Crystal  Space group  Functional  Shear modulus [GPa]  Young's modulus [GPa]  Poisson ratio  Density [g/cm³]  Hydrostatic bulk modulus [GPa]  Universal anisotropy index  experimental value
C3LaScW2  Cm  r2SCAN  89.5  226  0.26  9.31  153  0.42  -
KLiPO3F·H2O  P21/c  r2SCAN  14.5  38.1  0.31  2.29  33.5  0.93  -
CLa3Sn  Pm-3m  r2SCAN  43.7  107  0.23  6.38  65.6  0.13  -
HfOSe  P2_13  r2SCAN  61.2  160  0.31  9.28  141  0.03  -
CaMgP  I4/mmm  r2SCAN  48.4  114  0.18  2.49  59.7  0.26  -
Au2RhZn6  C2/m  r2SCAN  38.9  107  0.37  11.3  135  4.9  -
As4Cd2SiSn  I-4  r²SCAN+rVV10  29.2  76.0  0.30  5.41  63.7  0.73  -
GeLi2Se4Zn  Pc  r2SCAN  17.8  46.1  0.29  4.14  37.2  0.24  density 4.193 g/cm³ (monoclinic, calculated from X-ray cell)